Simulation summary

crystal & space group & case & theory & remark & energy of formation [eV] \\
\hline
Al$_3$As$_2$Sb & Pm, no. 6 & neutral antimony vacancy (V$_{Sb}$) (site 1 of 2), 48-atom simulation cell, with respect to the elemental phases & PBEsol & - & 2.9 \\
YZrAs & I4/mmm, no. 139 & neutral interstitial yttrium (Y$_{i}$), 30-atom simulation cell, with respect to the elemental phases & vdW-DF3-opt2 & doubtful: it includes the strain energy of another functional's geometry & 4.7 \\
InGa$_2$B$_2$As$_5$ & Cm, no. 8 & neutral arsenic vacancy (V$_{As}$) (site 3 of 5), 30-atom simulation cell, with respect to the elemental phases & LDA & doubtful: it includes the strain energy of another functional's geometry & 3.1 \\
Ti$_4$C$_3$Bi & R$\bar{3}$m, no. 166 & neutral bismuth vacancy (V$_{Bi}$), 32-atom simulation cell, with respect to the elemental phases & PBEsol & - & 0.2 \\
γ-gadolinium trihydride & - & neutral lithium at an interstitial site (Li$_{i}$), gadolinium-rich, 24 atoms/cell & SOGGA & doubtful: it includes the strain energy of another functional's geometry & 0.3 \\
La$_2$ScZrAs$_4$ & P2/m, no. 10 & neutral lanthanum-on-scandium antisite (La$_{Sc}$), 32-atom simulation cell, with respect to the elemental phases & PET-OMat-S (machine-learned potential) & - & 0.1 \\
In$_4$Ga$_2$Se$_5$S & P3m1, no. 156 & neutral gallium-on-indium antisite (Ga$_{In}$) (site 1 of 4), 36-atom simulation cell, with respect to the elemental phases & HSE06+D3(BJ) & doubtful: it includes the strain energy of another functional's geometry & -0.1 \\
Al$_5$P$_3$Sb$_2$ & Imm2, no. 44 & neutral interstitial antimony (Sb$_{i}$), 50-atom simulation cell, with respect to the elemental phases & r2SCAN & - & 4.2 \\